Computed values

Crystal  System  Functional  Remark  Result
polar orthorhombic (Pca21) Hf₀.₅Zr₀.₅O₂ with Sc on 6.25% of the cation sites and compensating vacancies on 1.56% of the O sites  +2% biaxially strained (111) film, disorder represented by a single Hf₁₅Zr₁₅Sc₂O₆₃ SQS, concerted polarization flip via Pbcm as the oxygens pass between cations from one side of their plane to the other  r2SCAN meta-GGA  not checked against measurements  barrier height for polarization switching 169.7 meV per formula unit; energy of the polarization-reversed state with respect to the starting state, for a fixed dopant arrangement -3.5 meV per formula unit; ½ΔP on switching, c-axis component 71.5 μC cm⁻²
wurtzite Al₀.₇₅Sc₀.₂₅N containing 16.7 at.% gallium relative to total cations  ε = 0% (biaxial), (0001) film, Al₂₈Sc₁₂Ga₈N₄₈ SQS supercell, collective wurtzite-to-wurtzite inversion via the layered-hexagonal geometry  r2SCAN+rVV10  not checked against measurements  barrier height for polarization switching 331.5 meV per formula unit; energy of the polarization-reversed state with respect to the starting state, for a fixed dopant arrangement 4.8 meV per formula unit
polar orthorhombic (Pca21) HfO₂ with Mg on 3.12% of the cation sites and compensating vacancies on 1.56% of the O sites  no applied stress, Hf₃₁MgO₆₃ quasirandom supercell (one configuration), homogeneous reversal via polar-spacer layer interchange  HSE06 on r2SCAN+rVV10 geometries  not checked against measurements; may be too low, as this method's own top may lie elsewhere; another path to the same state is lower  barrier height for polarization switching 58.0 meV per formula unit
polar orthorhombic (Pca21) HfO₂ with Al on 6.25% of the cation sites and compensating vacancies on 1.56% of the O sites  (111) epitaxial film, +2% biaxial strain, alloy modeled by one Hf₃₀Al₂O₆₃ SQS, polarization reversal of 32 formula units along the lowest path found without constraints  r2SCAN+rVV10  not checked against measurements  barrier height for polarization switching 38.0 meV per formula unit
polar orthorhombic (Pca21) ZrO2 with C on 3.12% of the cation sites  stress-free, one quasi-random Zr31CO64 cell, uniform polarization reversal with oxygen crossing the cation planes, through Pbcm  r2SCAN meta-GGA  not checked against measurements  barrier height for polarization switching 198.0 meV per formula unit; energy of the polarization-reversed state with respect to the starting state, for a fixed dopant arrangement 0.0 meV per formula unit; ½ΔP on switching, c-axis component 70.0 μC cm⁻²
polar orthorhombic (Pca21) ZrO₂ with Ce on 6.25% of the cation sites  fully relaxed, one Zr₃₀Ce₂O₆₄ SQS, uniform switching through the tetragonal P4_2/nmc structure  DFT (PBEsol)  not checked against measurements  barrier height for polarization switching 31.5 meV per formula unit; energy of the polarization-reversed state with respect to the starting state, for a fixed dopant arrangement 2.5 meV per formula unit; ½ΔP on switching, c-axis component 51.5 μC cm⁻²
wurtzite AlN with 16.7% Zn and 8.33% V on the cation sublattice  unstressed, one Al₃₆Zn₈V₄N₄₈ SQS, +P to −P along the lowest unconstrained path located, 48 f.u. switched  r2SCAN+rVV10  not checked against measurements  barrier height for polarization switching 89.0 meV per formula unit
wurtzite AlN with 8.33% Zn and 8.33% Si on the cation sublattice  (0001) epitaxial film, +3% biaxial strain, alloy modeled by one Al₄₀Zn₄Si₄N₄₈ SQS, polarization reversal of 48 formula units along the lowest path found without constraints  r2SCAN meta-GGA  not checked against measurements  barrier height for polarization switching 75.7 meV per formula unit
polar orthorhombic (Pca21) ZrO₂ with La on 6.25% of the cation sites and compensating vacancies on 1.56% of the O sites  unstressed, one Zr₃₀La₂O₆₃ SQS, +P to −P along the lowest unconstrained path located, 32 f.u. switched  DFT (PBEsol)  not checked against measurements  barrier height for polarization switching 28.1 meV per formula unit
Y,Ta-codoped polar orthorhombic ZrO₂ (Pca2₁) with 12.5% Y and 12.5% Ta on the cation sites  unstressed, one Zr₂₄Y₄Ta₄O₆₄ SQS, +P to −P along the lowest unconstrained path located, 32 f.u. switched  HSE06 on r2SCAN+rVV10 geometries  not checked against measurements  barrier height for polarization switching 14.3 meV per formula unit
ZrO₂ in the polar orthorhombic Pca2_1 structure with La replacing 6.25% and Ge replacing 3.12% of the cations, charge-balanced by vacancies on 1.56% of the O sites  fully relaxed, one Zr₂₉La₂GeO₆₃ SQS, uniform switching through the tetragonal P4_2/nmc structure  r2SCAN+rVV10  not checked against measurements; probably an upper bound  barrier height for polarization switching 25.5 meV per formula unit
polar orthorhombic (Pca21) ZrO₂ with Mg on 3.12% of the cation sites and compensating vacancies on 1.56% of the O sites  -2% biaxially strained (001) film, disorder represented by a single Zr₃₁MgO₆₃ SQS, concerted polarization flip via Pbcm as the oxygens pass between cations from one side of their plane to the other  r2SCAN+rVV10  not checked against measurements  barrier height for polarization switching 117.8 meV per formula unit; energy of the polarization-reversed state with respect to the starting state, for a fixed dopant arrangement 0.0 meV per formula unit; ½ΔP on switching, c-axis component 64.0 μC cm⁻²
Gd,Nb-codoped polar orthorhombic Hf₀.₅Zr₀.₅O₂ (Pca2₁) with 12.5% Gd and 12.5% Nb on the cation sites  fully relaxed, one Hf₁₂Zr₁₂Gd₄Nb₄O₆₄ SQS, uniform switching through the tetragonal P4_2/nmc structure  DFT (PBEsol)  not checked against measurements  barrier height for polarization switching 28.7 meV per formula unit; energy of the polarization-reversed state with respect to the starting state, for a fixed dopant arrangement -4.9 meV per formula unit; ½ΔP on switching, c-axis component 53.1 μC cm⁻²
wurtzite AlN with Si on 6.25% of the cation sites and compensating vacancies on 2.08% of the cation sites  stress-free, one quasi-random Al44Si3N48 cell, uniform polarization reversal through the layered hexagonal structure  DFT-LDA  not checked against measurements  barrier height for polarization switching 184.9 meV per formula unit; energy of the polarization-reversed state with respect to the starting state, for a fixed dopant arrangement -0.2 meV per formula unit; ½ΔP on switching, c-axis component 137.7 μC cm⁻²
wurtzite AlN containing 8.33 at.% lutetium relative to total cations  σ = 0, Al₄₄Lu₄N₄₈ SQS (one configuration), homogeneous P reversal, wurtzite → h-BN-like → inverted wurtzite  r2SCAN+rVV10  not checked against measurements  barrier height for polarization switching 204.8 meV per formula unit; energy of the polarization-reversed state with respect to the starting state, for a fixed dopant arrangement 0.3 meV per formula unit; ½ΔP on switching, c-axis component 128.2 μC cm⁻²
wurtzite Al₀.₇₅Sc₀.₂₅N containing 8.33 at.% gallium relative to total cations  ε = -1% (biaxial), (0001) film, Al₃₂Sc₁₂Ga₄N₄₈ SQS supercell, collective wurtzite-to-wurtzite inversion via the layered-hexagonal geometry  HSE06 on r2SCAN+rVV10 geometries  not checked against measurements  barrier height for polarization switching 379.7 meV per formula unit
indium-doped wurtzite AlN (25% of cation sites) with dopants filling consecutive basal planes in turn  Al₃₆In₁₂N₄₈ cell at zero stress, most favorable ferroelectric switching path found without constraints in 48 formula units  r2SCAN+rVV10  not checked against measurements  barrier height for polarization switching 96.7 meV per formula unit
Y,Ta-codoped polar orthorhombic HfO₂ (Pca2₁) with 3.12% Y and 3.12% Ta on the cation sites  unstressed, one Hf₃₀YTaO₆₄ SQS, uniform polarization inversion, SA-type oxygen displacement across the cation planes, Pbcm structure on the path  r2SCAN+rVV10  not checked against measurements  barrier height for polarization switching 164.6 meV per formula unit; energy of the polarization-reversed state with respect to the starting state, for a fixed dopant arrangement 0.2 meV per formula unit; ½ΔP on switching, c-axis component 68.0 μC cm⁻²
polar orthorhombic (Pca21) ZrO2 with Ba on 3.12% of the cation sites and compensating vacancies on 1.56% of the O sites  (111) film at +1% biaxial strain, one quasi-random Zr31BaO63 cell, uniform polarization reversal with the polar and spacer layers swapping roles  r2SCAN meta-GGA  not checked against measurements  barrier height for polarization switching 46.6 meV per formula unit; energy of the polarization-reversed state with respect to the starting state, for a fixed dopant arrangement 21.9 meV per formula unit; ½ΔP on switching, c-axis component 44.5 μC cm⁻²
polar orthorhombic (Pca21) HfO₂ with Sr on 3.12% of the cation sites and compensating vacancies on 1.56% of the O sites  -1% biaxially strained (111) film, disorder represented by a single Hf₃₁SrO₆₃ SQS, concerted polarization flip via Pbcm as the oxygens pass between cations from one side of their plane to the other  r2SCAN+rVV10  not checked against measurements  barrier height for polarization switching 156.2 meV per formula unit; energy of the polarization-reversed state with respect to the starting state, for a fixed dopant arrangement -0.7 meV per formula unit; ½ΔP on switching, c-axis component 64.8 μC cm⁻²; out-of-plane spontaneous polarization 38.2 μC cm⁻²
polar orthorhombic (Pca21) ZrO₂ with Bi on 6.25% of the cation sites and compensating vacancies on 1.56% of the O sites  unstressed, one Zr₃₀Bi₂O₆₃ SQS, uniform polarization inversion, SA-type oxygen displacement across the cation planes, Pbcm structure on the path  DFT-LDA  not checked against measurements  barrier height for polarization switching 126.3 meV per formula unit; energy of the polarization-reversed state with respect to the starting state, for a fixed dopant arrangement 0.9 meV per formula unit; ½ΔP on switching, c-axis component 65.9 μC cm⁻²
polar orthorhombic (Pca21) HfO2 with La on 3.12% of the cation sites and F on 1.56% of the anion sites  stress-free, one quasi-random Hf31LaO63F cell, uniform polarization reversal through the tetragonal structure  r2SCAN+rVV10  not checked against measurements; the tetragonal structure is distorted  barrier height for polarization switching 85.9 meV per formula unit; energy of the polarization-reversed state with respect to the starting state, for a fixed dopant arrangement 8.5 meV per formula unit; ½ΔP on switching, c-axis component 52.3 μC cm⁻²
polar orthorhombic (Pca21) ZrO2 with Ge on 6.25% of the cation sites, with the dopants filling adjacent cation planes in turn, normal to the polar phase's b axis  stress-free, Zr30Ge2O64 cell, uniform polarization reversal with oxygen crossing the cation planes, through Pbcm  DFT-LDA  not checked against measurements  barrier height for polarization switching 173.1 meV per formula unit; energy of the polarization-reversed state with respect to the starting state, for a fixed dopant arrangement 14.3 meV per formula unit; ½ΔP on switching, c-axis component 74.9 μC cm⁻²
polar orthorhombic (Pca21) ZrO₂ with Sc on 6.25% of the cation sites and compensating vacancies on 1.56% of the O sites  Zr₃₀Sc₂O₆₃ SQS (one configuration), (111) film strained biaxially by +1%, collective polarization reversal with role reversal of polar and spacer layers  HSE06 on r2SCAN+rVV10 geometries  not checked against measurements  barrier height for polarization switching 28.3 meV per formula unit